Computed values

Er2GeSi2 (121) [Immm]; r²SCAN; surface energy 1.12 J/m²
LaTi4Se8 [R-3m]; r2SCAN, at 300 K with vibrations; volume at 300 K with vibrations by r2SCAN 25.49 Å³ per atom
Zn2TaN3 [P31m]; HSE06; formation energy -0.49 eV per atom
Ti4GaC3 [P63/mmc]; r²SCAN; bulk modulus 187 GPa
ZrTe4 [P4/mcc]; Boltzmann equation in r2SCAN (remark: without scattering by electrons; metallic, and in good metals electrons carry most of the heat; the lattice part leaves out scattering by electrons, so may be too high); electronic thermal conductivity by Wiedemann Franz at 300 K (r2SCAN) 8.10 W/(m K); ratio of the best direction's lattice thermal conductivity to the worst's at 300 K by the Boltzmann equation in r2SCAN 1.62; lattice thermal conductivity in its worst direction at 300 K by the Boltzmann equation in r2SCAN 3.29 W/(m K); mean lattice thermal conductivity at 300 K by the Boltzmann equation in r2SCAN 3.96 W/(m K); mean lattice thermal conductivity in r2SCAN at 300 K in grains of 50 nm 1.9 W/(m K)
B2 IrAl; r2SCAN, quasi-harmonic to first order; mean linear thermal expansion at 300 K by r2SCAN 7.6 10⁻⁶/K; mean linear thermal expansion from 300 to 1000 K by r2SCAN 8.3 10⁻⁶/K; mean Grüneisen parameter at 300 K by r2SCAN 2.04; thermal pressure coefficient at 300 K by r2SCAN 5.63 MPa/K
NaAgPdSe2 [Cmc21]; r²SCAN; bulk modulus 49 GPa
V3SiC [Cmcm]; r²SCAN; density 5.59 g/cm³; energy above competing phases 26 meV/atom; cohesive energy 5.89 eV/atom; states at Fermi level 0.58 per eV per atom
ThTa2O7 [C2/m]; r2SCAN+rVV10; formation energy -3.49 eV per atom
YWN2 [Pnma]; r²SCAN; formation energy -1.26 eV per atom
Sc6VO12 [R-3]; HSE06; theoretical band gap 0.00 eV
Mg3In2S6 [R3]; r²SCAN; volume 24.8 Å³ per atom